Calculated properties

Crystal  Case  Method  Remark  Result
cyclic CCHCHCHCH adsorbed on the Si-terminated (10-11) surface of hexagonal MoSi2  -  rev-vdW-DF2  -  shortest C–Si bond length between adsorbate and surface 1.87 Å; shortest C–Mo bond length between adsorbate and surface 2.44 Å; longest intra-adsorbate C-C bond length 1.52 Å; max. C-H bond length (adsorbate) 1.10 Å
the reaction Ni(Me-amd)* → Ni* + Me-amd* on Si-terminated NiSi2(111) precovered with 5.2 Cl per nm²  1.15 nm² cell, Me-amd: N,N'-dimethylacetamidinate  harmonic transition-state theory on RPBE//rev-vdW-DF2  -  lg(k_fwd/s⁻¹) at 200 °C -5.2; lg(k_fwd/s⁻¹) at 300 °C -2.1; lg(k_fwd/s⁻¹) at 400 °C 0.1; log10(k_rev/s⁻¹) at 300 °C, per site at unit coverages -2.4
(Na, Nb) co-substituted perovskite CaTiO3 (4 Na on Ca sites and 4 Nb on Ti sites per 8 formula units)  stress-free P1 structure, one SQS configuration, axes of the pseudocubic cell with a ≤ b ≤ c  PBEsol  not checked against measurements  a-axis length 3.838 Å; length of lattice vector b 3.852 Å; c 3.861 Å; formula unit volume Vfu 57.07 Å3
aqueous-phase scission of the germanium–silicon bond in GeH2F-SiH3 (a molecular model for SiGe) by the HF2⁻ ion  3 additional explicit water molecules, 1 M etchant, associative mechanism  ωB97M-V/C-PCM//B3LYP-D4  this method missed its lab check; rough, as its top isn't a saddle; ωB97M-V's barriers for Ge and SiGe are far above those from measured etch rates  effective activation Gibbs energy at 25 °C (maximum rise above the lowest preceding minimum, reactants included) 156.6 kJ/mol; lg(k/s⁻¹) per bond from Eyring theory at 25 °C and c(etchant) = 1 mol/L -14.6